First-principles data

Compound; Space group; System; Functional; Remark; Result
CoNb₄; #69; -; DFT-PBEsol; -; "near-Fermi-level density of states (DOS, window half-width ≈ 0.2 eV) 1.192 states/eV per atom; GH 51.12 GPa; VRH-averaged elastic modulus E 140.9 GPa; Poisson's ratio (Hill) 0.379; isotropic aggregate VP 5.412 km s⁻¹; polycrystalline transverse sound velocity 2.392 km s⁻¹"
Sn5GeSi3C; Cm; at 1 GPa; optB88-vdW; -; near-Fermi-level density of states (DOS, window half-width ≈ 0.2 eV) 0.052 states/eV per atom
Ga₂PdPtTi₂; #187; at 8 GPa; DFT-r2SCAN; -; near-Fermi-level density of states (DOS, window half-width ≈ 0.2 eV) 0.552 states/eV per atom
In₄N₂PSb; #115; -; HSE12; -; near-Fermi-level density of states (DOS, window half-width ≈ 0.2 eV) 0.178 states/eV per atom
PtRu₃; #221; -; DFT-r2SCAN; -; "near-Fermi-level density of states (DOS, window half-width ≈ 0.2 eV) 0.972 states/eV per atom; ⟨vF⟩ 6.295 10⁵ m/s"
PbSi3CGe3; R3m; -; GFN1-xTB (tight binding); -; near-Fermi-level density of states (DOS, window half-width ≈ 0.2 eV) 0.083 states/eV per atom
CN₂Ti₂V; #139; on the lattice of Ti2HfCN2; DFT (LDA); -; near-Fermi-level density of states (DOS, window half-width ≈ 0.2 eV) 0.483 states/eV per atom
B₂ScW; #38; -; optB88-vdW; -; "near-Fermi-level density of states (DOS, window half-width ≈ 0.2 eV) 0.346 states/eV per atom; ⟨vF⟩ 4.707 10⁵ m/s"
SrPd2Sb; R-3m; -; LDA+SOC; -; "near-Fermi-level density of states (DOS, window half-width ≈ 0.2 eV) 0.468 states/eV per atom; ⟨vF⟩ 5.793 10⁵ m/s"
Nb₂Pd; #140; -2.4% biaxial strain in the (001) plane; DFT-r2SCAN; -; "near-Fermi-level density of states (DOS, window half-width ≈ 0.2 eV) 1.048 states/eV per atom; strain energy per atom 23.30 meV per atom; mean in-plane normal stress in the tension-positive convention -9.270 GPa"
AgGaZn₂; #123; -; DFT-PBEsol; -; "near-Fermi-level density of states (DOS, window half-width ≈ 0.2 eV) 0.319 states/eV per atom; ħω_p (directional average) 9.717 eV; in-plane Drude plasma frequency 9.991 eV; ωp ∥ c 9.143 eV; direction-averaged resistivity scaling figure of merit (ρ0λ) 7.208 10⁻¹⁶ Ω m²; basal-plane resistivity scaling figure of merit (ρ0λ) 6.736 10⁻¹⁶ Ω m²"
In₄Pt; #221; -; SCAN; -; near-Fermi-level density of states (DOS, window half-width ≈ 0.2 eV) 0.533 states/eV per atom
Bi₂Sc₃; #166; -; r²SCAN-L; -; near-Fermi-level density of states (DOS, window half-width ≈ 0.2 eV) 1.108 states/eV per atom
HfZrN; Pmn21; -; rev-vdW-DF2; -; near-Fermi-level density of states (DOS, window half-width ≈ 0.2 eV) 0.487 states/eV per atom
AuMg₆Zn; #139; -; DFT-PBEsol; -; "near-Fermi-level density of states (DOS, window half-width ≈ 0.2 eV) 0.369 states/eV per atom; GH 16.09 GPa; VRH-averaged elastic modulus E 43.38 GPa; c11 85.96 GPa; c12 15.30 GPa; c13 45.68 GPa"
CoIn₂NiSb₂; #160; +1% biaxial strain in the (10-10) plane; DFT (LDA); -; near-Fermi-level density of states (DOS, window half-width ≈ 0.2 eV) 0.410 states/eV per atom
Cu₃Ni₂; #164; -; r²SCAN+rVV10; -; near-Fermi-level density of states (DOS, window half-width ≈ 0.2 eV) 1.065 states/eV per atom
C₂Hf₃N₂Ta; #65; -; DFT (LDA); -; near-Fermi-level density of states (DOS, window half-width ≈ 0.2 eV) 0.269 states/eV per atom
Pd2In; R3m; -; DFT-HSE06; -; "near-Fermi-level density of states (DOS, window half-width ≈ 0.2 eV) 0.360 states/eV per atom; GH 25.45 GPa; VRH-averaged elastic modulus E 71.00 GPa; c11 116.0 GPa; c12 95.20 GPa; c13 103.8 GPa"
BaCuSnZn; #160; -; DFT-HSE06; -; "near-Fermi-level density of states (DOS, window half-width ≈ 0.2 eV) 0.544 states/eV per atom; ⟨vF⟩ 5.075 10⁵ m/s"
Zr3W; Pm-3n; -; TM; -; near-Fermi-level density of states (DOS, window half-width ≈ 0.2 eV) 1.608 states/eV per atom
As₂Rh₂Sr; #139; -; OFR2; -; near-Fermi-level density of states (DOS, window half-width ≈ 0.2 eV) 0.623 states/eV per atom
ordered MgZr₀.₅Ti₀.₅; #99; -; WC; -; "near-Fermi-level density of states (DOS, window half-width ≈ 0.2 eV) 0.656 states/eV per atom; ⟨vF⟩ 3.374 10⁵ m/s"
CSi₅; #156; -; DFT (LDA); -; near-Fermi-level density of states (DOS, window half-width ≈ 0.2 eV) 0.140 states/eV per atom
OSSb; #139; +1% uniaxial strain along [110]; DFT-r2SCAN; -; "near-Fermi-level density of states (DOS, window half-width ≈ 0.2 eV) 0.069 states/eV per atom; strain energy per atom 1.048 meV per atom; uniaxial stress (tension positive) 1.913 GPa"
Ca5Ga; P4/mmm; -; DFT-r2SCAN; -; "near-Fermi-level density of states (DOS, window half-width ≈ 0.2 eV) 0.893 states/eV per atom; ħω_p (directional average) 3.573 eV; in-plane Drude plasma frequency 3.492 eV; ωp ∥ c 3.731 eV; direction-averaged resistivity scaling figure of merit (ρ0λ) 19.96 10⁻¹⁶ Ω m²; basal-plane resistivity scaling figure of merit (ρ0λ) 21.98 10⁻¹⁶ Ω m²"
hexagonal close-packed lutecium; -; +1% biaxial strain in the (11-20) plane; DFT-r2SCAN; -; "near-Fermi-level density of states (DOS, window half-width ≈ 0.2 eV) 1.688 states/eV per atom; ⟨vF⟩ 2.953 10⁵ m/s; ħω_p (directional average) 4.012 eV; direction-averaged resistivity scaling figure of merit (ρ0λ) 10.21 10⁻¹⁶ Ω m²; strain energy per atom 1.988 meV per atom; mean in-plane normal stress in the tension-positive convention 0.976 GPa"
indium monoarsenide; #87; -; DFT (LDA); doubtful; near-Fermi-level density of states (DOS, window half-width ≈ 0.2 eV) 0.431 states/eV per atom
Al₃Ir; #164; -; optB88-vdW; -; near-Fermi-level density of states (DOS, window half-width ≈ 0.2 eV) 0.410 states/eV per atom
LaMoN₂; #123; -; DFT-PBEsol; -; "near-Fermi-level density of states (DOS, window half-width ≈ 0.2 eV) 0.332 states/eV per atom; ⟨vF⟩ 6.552 10⁵ m/s; GH 121.8 GPa; VRH-averaged elastic modulus E 303.0 GPa; c11 548.6 GPa; c12 154.8 GPa"
Al₃Ir₅; #65; -; vdW-DF-cx; -; near-Fermi-level density of states (DOS, window half-width ≈ 0.2 eV) 0.766 states/eV per atom
Ca₂RhZn₃; #166; -; rVV10; -; near-Fermi-level density of states (DOS, window half-width ≈ 0.2 eV) 0.663 states/eV per atom